{"compound": "CuInS₃U", "space_group": "Cmcm, No. 63", "method": "HSE06 hybrid DFT", "computed minimum direct band gap [eV]": 1.90}